crystal; symmetry; case; functional; remark; result; experiment
Zn4Si3GeN8; P1; at 3 GPa; r²SCAN; -; "wavenumber of the lowest-lying optical phonon at the Brillouin zone centre (negative if imaginary) 141.8 1/cm; orientationally averaged electronic relative permittivity ε_r,∞ 4.916; static refractive index n(0) averaged over directions 2.217"; -
Hf2WTiSi4; Pmm2; -; PBEsol; -; B_0 155 GPa; -
In5GaP2Bi4; C2; constrained to the In5GaAs2Bi4 lattice; PBEsol; -; wavenumber of the lowest-lying optical phonon at the Brillouin zone centre (negative if imaginary) 26.99 1/cm; -
CaYSeS; R3m; -; r²SCAN; without LO-TO splitting; highest optical phonon frequency at Γ 277 1/cm; -
SiGe13; I-4m2; -; PET-OMat-S (machine-learned potential); without LO-TO splitting; highest optical phonon frequency at Γ 375 1/cm; -
MoVN; P3m1; -; HSE06; -; calculated energy gap 0.00 eV; -
Pb3Ge2S3Se2; R3m; constrained to the Pb3Sn2S3Se2 lattice; HSE06; doubtful: the cells may differ in a second way, such as a distortion that only some of them made, so their differences needn't come from the stated change; calculated energy gap 1.12 eV; -
InGaAl2N4; C2/m; at 8 GPa; MACE-MPA-0 (machine-learned potential); without LO-TO splitting; highest optical phonon frequency at Γ 693 1/cm; -
Ta2Ru3VN6; P-6m2; constrained to the Ta2Nb3VN6 lattice; PBEsol; -; calculated energy gap 0.00 eV; -
gamma-GeSe; P63mc; -; LDA; doubtful: it includes the strain energy of another functional's geometry; ΔE_f -0.24 eV atom⁻¹; GeSe (Pnma): formation enthalpy -50.3 kJ/mol (298.15 K, fluorine combustion calorimetry)
K4Na2Li2TeSe3; Fmm2; -; r²SCAN; -; effective mass of electrons 0.28 m₀; -
Pt2Te3S; P-3m1; -; rVV10; -; ΔE_f -0.33 eV atom⁻¹; -